We ran r2SCAN+rVV10 on Ag2BaS2 [P-3m1, #164] and found that its mass density is 5.86 g cm⁻³, its ΔE vs. competing phases is 10 meV/atom and its crystal binding energy relative to isolated atoms is 4.00 eV/atom.

When KMn5O10 [P-1] is calculated with r2SCAN+U, the mass density is 4.17 g cm⁻³ and the ΔE vs. competing phases is 10 meV/atom.

We ran DFT-PBE on half-Heusler TaIrGe and found that its mass density is 13.56 g cm⁻³, its ΔE vs. competing phases is -150 meV/atom and its crystal binding energy relative to isolated atoms is 7.00 eV/atom.

We ran r2SCAN+U on BeMnAlO4 [Pnma, #62] and found that its mass density is 4.20 g cm⁻³.

When SrSO4 [Cmcm, #63] is calculated with DFT (r2SCAN), the mass density is 3.50 g cm⁻³, the ΔE vs. competing phases is 9 meV/atom and the crystal binding energy relative to isolated atoms is 5.10 eV/atom. Experiment gives SrSO4 (celestite, Pnma) a density of 3.97 g/cm³ (given as specific gravity).

When YMn4Fe8 [Fmm2, #42] is calculated with DFT (r2SCAN), the mass density is 6.97 g cm⁻³, the crystal binding energy relative to isolated atoms is 4.16 eV/atom and the D(EF) is 0.69 per eV per atom.

We ran DFT (r2SCAN) on K2NaIF2 [P4/mmm, #123] and found that its mass density is 3.19 g cm⁻³ and its crystal binding energy relative to isolated atoms is 3.47 eV/atom.

When VBr4 [P-43m, #215] is calculated with r2SCAN+U, the mass density is 3.21 g cm⁻³ and the ΔE vs. competing phases is 46 meV/atom.

We ran DFT (r2SCAN) on LaRh4Si4 [I422, #97] and found that its mass density is 7.16 g cm⁻³, its ΔE vs. competing phases is 213 meV/atom, its crystal binding energy relative to isolated atoms is 5.72 eV/atom and its D(EF) is 0.43 per eV per atom.

When Zn3MnSe4 [P-43m, #215] is calculated with r2SCAN+rVV10, the mass density is 5.10 g cm⁻³, the ΔE vs. competing phases is 20 meV/atom and the crystal binding energy relative to isolated atoms is 3.25 eV/atom.

We ran r2SCAN+rVV10 on ThTl2Po3 [C2/m, #12] and found that its mass density is 9.05 g cm⁻³ and its crystal binding energy relative to isolated atoms is 3.77 eV/atom.

We ran DFT-PBE on LuSF [P2_13, #198] and found that its mass density is 6.83 g cm⁻³, its ΔE vs. competing phases is 41 meV/atom and its crystal binding energy relative to isolated atoms is 5.67 eV/atom. In experiments on LuSF (hexagonal β, P63/mmc), the density is 6.73 g/cm³ (X-ray density).

We ran DFT (r2SCAN) on HfNbPt2 [Amm2, #38] and found that its mass density is 15.33 g cm⁻³, its ΔE vs. competing phases is 111 meV/atom, its crystal binding energy relative to isolated atoms is 6.89 eV/atom and its D(EF) is 0.43 per eV per atom.

We ran r2SCAN+rVV10 on NaBa2GdTe4 [I4/mmm, #139] and found that its mass density is 5.23 g cm⁻³, its ΔE vs. competing phases is 94 meV/atom and its crystal binding energy relative to isolated atoms is 4.22 eV/atom.

When BaSiF6 [P6_3mc, #186] is calculated with DFT (r2SCAN), the mass density is 3.93 g cm⁻³ and the crystal binding energy relative to isolated atoms is 5.32 eV/atom. Experiment gives BaSiF6 (R-3m) a density of 4.29 g/cm³ (294 K).

We ran r2SCAN+rVV10 on Li2InGaS4 [Pc, #7] and found that its mass density is 3.21 g cm⁻³, its ΔE vs. competing phases is 0 meV/atom and its crystal binding energy relative to isolated atoms is 3.81 eV/atom.

When CuScSe2 [P3m1, #156] is calculated with DFT-PBE, the mass density is 5.20 g cm⁻³, the ΔE vs. competing phases is 16 meV/atom and the crystal binding energy relative to isolated atoms is 4.32 eV/atom. As measured, CuScSe2 (trigonal, P-3) has a density of 5.39 g/cm³ (X-ray).

When C5H8N2Cl2 [Cmcm] is calculated with r2SCAN+D4, the mass density is 1.49 g cm⁻³ and the ΔE vs. competing phases is 322 meV/atom.

We ran DFT-PBE on CaMn2Ge2 [I4/mmm, #139] and found that its mass density is 5.40 g cm⁻³, its ΔE vs. competing phases is -5 meV/atom, its crystal binding energy relative to isolated atoms is 3.77 eV/atom and its D(EF) is 0.55 per eV per atom.

We ran DFT (r2SCAN) on CrRuO4 [I4_1md, #109] and found that its mass density is 5.92 g cm⁻³, its crystal binding energy relative to isolated atoms is 5.21 eV/atom and its D(EF) is 0.235 per eV per atom.

We ran r2SCANh on RhH2 [Fm-3m, #225] and found that its mass density is 8.69 g cm⁻³.

When ThScSb [P4/nmm, #129] is calculated with r2SCAN+rVV10, the mass density is 8.16 g cm⁻³, the ΔE vs. competing phases is -14 meV/atom, the crystal binding energy relative to isolated atoms is 5.30 eV/atom and the D(EF) is 0.63 per eV per atom.

We ran DFT-PBE on antifluorite K2O and found that its mass density is 2.30 g cm⁻³, its ΔE vs. competing phases is -154 meV/atom and its crystal binding energy relative to isolated atoms is 2.63 eV/atom. When it is measured, the density is 2.32 g/cm³ (cubic, 298 K) and the cohesive energy is 2.72 eV per atom (heats of formation).

When NaBiV2O6 [P4mm, #99] is calculated with r2SCAN+rVV10, the mass density is 5.73 g cm⁻³, the ΔE vs. competing phases is 44 meV/atom and the crystal binding energy relative to isolated atoms is 5.35 eV/atom.

When NdOs2Si2 [I4/mmm, #139] is calculated with DFT (r2SCAN), the mass density is 11.10 g cm⁻³, the ΔE vs. competing phases is -102 meV/atom and the D(EF) is 0.47 per eV per atom.

We ran DFT-PBEsol on LaRh3B2 [P6/mmm, #191] and found that its mass density is 9.73 g cm⁻³ and its D(EF) is 0.53 per eV per atom.

We ran r2SCAN+rVV10 on CsVSe2 [P-1, #2] and found that its mass density is 4.30 g cm⁻³, its ΔE vs. competing phases is 52 meV/atom and its crystal binding energy relative to isolated atoms is 3.97 eV/atom.

We ran DFT-PBE on Fe2ScO4 [Imma] and found that its mass density is 4.65 g cm⁻³, its ΔE vs. competing phases is 69 meV/atom, its crystal binding energy relative to isolated atoms is 5.76 eV/atom and its D(EF) is 0.84 per eV per atom.

When TiNbI5 [P-1, #2] is calculated with r2SCAN+D4, the mass density is 5.53 g cm⁻³.

We ran r2SCAN+rVV10 on perovskite RbCuF3 [I4/mcm, #140] and found that its mass density is 4.94 g cm⁻³, its ΔE vs. competing phases is -48 meV/atom and its crystal binding energy relative to isolated atoms is 3.95 eV/atom.

When HfV2Ga4 [I4/mmm, #139] is calculated with DFT (r2SCAN), the mass density is 8.79 g cm⁻³ and the D(EF) is 0.30 per eV per atom.

We ran r2SCAN+rVV10 on 3R-ZrCl2 [R3m] and found that its mass density is 4.19 g cm⁻³, its ΔE vs. competing phases is -103 meV/atom and its crystal binding energy relative to isolated atoms is 4.91 eV/atom.